DFT results

Crystal; Symmetry; Functional; Result
BaPdF4; I4/mcm; r2SCAN meta-GGA; CBM effective mass 2.20 m_0
Zr3Rh; P4/mmm; r2SCAN meta-GGA; cell volume per atom 20.2 Å³/atom
VTiLa₂S₆; P2₁/c; r2SCAN meta-GGA; "main component V_zz of the EFG tensor at La -6.51 ×10²¹ V/m²; asymmetry parameter η of the La EFG tensor 0.44; modulus of the lanthanum nuclear quadrupole coupling e²Qq/h 32.4 MHz; highest pure quadrupole resonance frequency of lanthanum 6.80 MHz; main component V_zz of the EFG tensor at Ti 2.05 ×10²¹ V/m²; asymmetry parameter η of the Ti EFG tensor 0.85"
Ga₈Rh₃Er₃; Immm; r2SCAN meta-GGA; "bare intraband plasma frequency ħω_p 3.20 eV; smallest eigenvalue of the unscreened plasma frequency tensor 2.39 eV; lowest plasmon frequency 14.44 eV; fraction of incident sunlight absorbed by an opaque specimen 44 %; fraction of daylight transmitted by a 10-nm-thick film 24 %; width of the hyperbolic region 0.00 eV"